Compound & Symmetry & Case & Functional & Remark & Result \\
\hline
trigonal Al1 Si2 Sr1 & P$\bar{3}$m1 & Sn substitutional on Al, 12.5% Sn substitution & DFT-r2SCAN & - & mean density of states in a window of roughly ±0.4 eV centred on E$_{F}$ 0.182 states/eV per atom \\
4Hb-TaSe$_{2}$ & - & - & BEEF-vdW & - & mean density of states in a window of roughly ±0.4 eV centred on E$_{F}$ 0.553 states/eV per atom \\
Sc16Se15N & Im-3m & - & MS1 & - & mean density of states in a window of roughly ±0.4 eV centred on E$_{F}$ 0.570 states/eV per atom \\
Zr3Pd3Zn2Al & Cm & Cu substituting for Zn, 1 in 12 & DFT-r2SCAN & - & mean density of states in a window of roughly ±0.4 eV centred on E$_{F}$ 0.627 states/eV per atom \\
monoclinic N1 Zr6 & C2/m & - & HISS & - & mean density of states in a window of roughly ±0.4 eV centred on E$_{F}$ 0.494 states/eV per atom \\
orthorhombic Al5 Co1 Sc3 & Amm2 & neutral Sc-on-Al antisite defect (6-fold site), 36 atoms per supercell & DFT-r2SCAN & - & mean density of states in a window of roughly ±0.4 eV centred on E$_{F}$ 0.507 states/eV per atom \\
IrPd3As8 & R-3 & Si substituting for As (next to 1 As and 3 Pd), 1 in 16 & N12 & - & mean density of states in a window of roughly ±0.4 eV centred on E$_{F}$ 0.351 states/eV per atom \\
L12 VPd$_{3}$ & - & Y substitutional on Pd, 1-in-24 replacement & DFT-r2SCAN & doubtful & mean density of states in a window of roughly ±0.4 eV centred on E$_{F}$ 0.798 states/eV per atom; spin polarisation of the electronic states near the Fermi level 63.68 %; net μ$_{spin}$ per cell 15.53 μB \\